formula; system; method; remark; number of unhealed bond breaks in the slab
uncovered Mo(110) substrate; one impact of a neutral 25 eV Ar atom, incident along the normal, on a line that passes 0.87 Å from Mo at the top and 0.84 Å from Mo 2.1 Å below the top, slab at 0 K; r2SCAN molecular dynamics; "not checked against measurements; one trajectory, not a mean"; 0.00
monolayer MoS2; one impact of a neutral 5 eV H atom, incident along the normal, aimed at a point 0.1 Å from the highest Mo atom, on a line that passes 1.77 Å from S at the top and 1.80 Å from S at the top, slab at 0 K; r2SCAN molecular dynamics; "not checked against measurements; one trajectory, not a mean"; 0.00
graphite (0001); one impact of a neutral 5 eV Ar atom, incident at 45° from the normal, on a line that passes 1.90 Å from C at the top and 0.92 Å from C at the top, slab at 0 K; r2SCAN molecular dynamics; "not checked against measurements; one trajectory, not a mean"; 0.00
p(2×2) asymmetric-dimer model of clean Si(100); one impact of a neutral 12 eV He atom, incident along the normal, on a line that passes 1.79 Å from Si at the top and 0.84 Å from Si 1.4 Å below the top, slab at 0 K; r2SCAN molecular dynamics; "not checked against measurements; one trajectory, not a mean"; 0.00
bare Pt(111); one impact of a neutral 6.8 eV Xe atom, incident at 45° from the normal, on a line that passes 0.88 Å from Pt at the top and 1.29 Å from Pt at the top, slab at 0 K; RPBE molecular dynamics; "not checked against measurements; one trajectory, not a mean"; 0.00
pristine (-111) facet of m-HfO2; one impact of a neutral 25 eV Ar atom, incident along the normal, aimed at a point 0.1 Å from the middle of the widest gap between the top atoms, on a line that passes 0.30 Å from O 2.0 Å below the top and 1.78 Å from Hf 1.5 Å below the top, slab at 0 K; r2SCAN molecular dynamics; "not checked against measurements; one trajectory, not a mean"; 0.00
uncovered W(110) substrate; one impact of a neutral 35 eV Ar atom, incident along the normal, aimed at a point 0.1 Å from the highest W atom, on a line that passes 0.10 Å from W at the top and 1.48 Å from W 2.1 Å below the top, slab at 0 K; r2SCAN molecular dynamics; "not checked against measurements; one trajectory, not a mean"; 0.00
uncovered Cu(111) substrate; one impact of a neutral 25 eV H atom, incident along the normal, aimed at a point 0.1 Å from the highest Cu atom, on a line that passes 0.10 Å from Cu at the top and 1.36 Å from Cu 2.1 Å below the top, slab at 0 K; r2SCAN molecular dynamics; "not checked against measurements; the pseudopotentials make the closest collision's repulsion too high; one trajectory, not a mean; leaves out the loss to the electrons, which may be larger"; 0.00
bare Ru(0001); one impact of a neutral 25 eV Ar atom, incident along the normal, aimed at a point 0.1 Å from the highest Ru atom, on a line that passes 0.10 Å from Ru at the top and 1.48 Å from Ru 2.0 Å below the top, slab at 0 K; r2SCAN molecular dynamics; "not checked against measurements; one trajectory, not a mean"; 0.00